Simulation summary

trigonal CsIO₆Ti (No. 149); HISS+SOC; calculated band gap: 4.63 eV
tetragonal NbSeTi (No. 129); MS-B86bl; calculated band gap: 0.00 eV
tetragonal BLa₂Pd₄Rh₂ (No. 123); DFT (PBEsol); average DOS within approximately ±0.4 eV of the Fermi level: 0.219 states/eV per atom
monoclinic AlAs₂In₅Sb₄ (No. 6), neutral In-on-Sb antisite defect (site 1 of 4), 24-atom cell; DFT (r2SCAN); mean outward NN displacement Δr around the defect: 0.004 angstrom; greatest distance moved by any host atom: 0.105 angstrom
SnSeTe (C2/m), (110) surface, 15.1 Å film; DFT (r2SCAN); average DOS within approximately ±0.2 eV of the Fermi level: 0.319 states/eV per atom
CuCd2GaS4 (Cm), (010) surface, 7.8 Å film; DFT (PBEsol); surface energy: 0.35 J/m2
orthorhombic Al₅Co₆Ti(010) slab (No. 65), 6.0 Å film; DFT (PBEsol); work function Φ: 4.93 eV
In4P3As (P3m1); DFT (PBEsol) (remark: doubtful: the gap is so narrow that the bands may be inverted); m_e*: 0.03 m₀
trigonal CdHg₂S₄Zn (No. 156), substitutional Ga impurity at the Cd site, 1 in 4; DFT (r2SCAN); a: 4.068 angstrom; lattice parameter c: 13.47 angstrom; mean dopant–neighbour distance over the 4 closest atoms: 2.332 angstrom; change in cell volume per atom: -0.202 %
rhombohedral Pt₂Sc₄Zn (No. 166), substitutional Zr impurity at the Sc site (11-fold site), 1 in 16; AM05 (remark: doubtful: it includes the strain energy of another functional's geometry); substitution energy E_sub: 0.56 eV
monoclinic Co₇Fe₆Mn (No. 10); PBEsol+DMFT; maximum long-time d-shell magnetic moment in the paramagnetic phase: 2.561 Bohr magnetons; largest equal-time local magnetic moment of any d shell: 3.034 Bohr magnetons
BiAt (C2/m), Te substituting for Bi (5-fold site), 1 in 12; r2SCAN+D3(BJ); a: 15.09 angstrom; lattice parameter b: 4.442 angstrom; lattice parameter c: 10.73 angstrom; mean dopant–neighbour distance over the 5 closest atoms: 3.200 angstrom; change in cell volume per atom: -0.976 %
hexagonal CaIn₂(112̄0) slab (No. 194), 7.3 Å film; DFT (PBEsol) (remark: doubtful: the cells may differ in a second way, such as a distortion that only some of them made, so their differences needn't come from the stated change); work function Φ: 3.80 eV
Mo4S4Se3Te (Cm), neutral Te-on-Mo antisite (site 1 of 4), 24-atom cell; r2SCAN+D3(BJ); mean outward NN displacement Δr around the defect: 0.125 angstrom; greatest distance moved by any host atom: 0.145 angstrom
monoclinic Ag₅Cl₅Hg₄P₈ (No. 12), neutral Cu in an interstitial position, 44-atom cell, from the pure elements; DFT (PBEsol); E_f: 0.63 eV
hexagonal Li₂S(112̄0) slab (No. 194), 3.9 Å film; DFT (r2SCAN); VBM depth below vacuum: 4.87 eV